When substitutional P on the Al site (P_{Al}) in Al₂SbAs (P4̄m2, #115) (ordered alloy) is calculated with r2SCAN+rVV10, the unpaired electrons (charge +2) is 0.0, the unpaired electrons (charge +1) is 1, the unpaired electrons (charge 0) is 0.0 and the local moment on the P atom (charge +1, in its PAW sphere) is 0.09 μB.

We ran r2SCAN+rVV10 on substitutional Pd on the Mo site (Pd_{Mo}) in α-MoTe₂ (remark: the spin is unsure) and found that its unpaired electrons (charge +2) is 0.0, its unpaired electrons (charge +1) is 1 and its local moment on the Pd atom (charge +1, in its PAW sphere) is 0.04 μB.

When substitutional Ir on the Al site (Ir_{Al}) in GaAl₇N₈ (Cm, #8) (ordered compound, not a random alloy, Wyckoff site 4b, 4 × N at d_avg = 1.89 Å) is calculated with r²SCAN (remark: the spin is unsure), the unpaired electrons (charge +2) is 0.0, the unpaired electrons (charge +1) is 1, the unpaired electrons (charge 0) is 2, the unpaired electrons (charge -1) is 3, the unpaired electrons (charge -3) is 1 and the local moment on the Ir atom (charge +1, in its PAW sphere) is 0.55 μB.